Simulation summary

Compound & System & Functional & Remark & Δ‡G at 25 °C (greatest increase from the reactants or any preceding local minimum) [kJ mol⁻¹] \\
\hline
the aqueous cleavage of the Si-N bond of Si(NH2)2(OH)-NHSiH3 (a cluster model of silicon nitride) by H3PO4 & 1 further explicit water, etchant at 1 mol/L, an alternative to the lowest path found, associative path & PBE0-D3(BJ)/SMD//B3LYP-D4 & this method missed its lab check; the vibrations don't confirm a saddle; ωB97M-V's Si-N barriers are far below those from measured etch rates & 33.4 \\